Calculated properties

Compound & System & measured & Theory & Calculated E$_{gap}$ [eV] \\
\hline
zinc-blende cadmium telluride & +2.25% biaxial strain parallel to (111) & unstrained CdTe (F-43m): band gap 1.5 eV (bulk) & GW (G0W0 from PBE) & 1.2 \\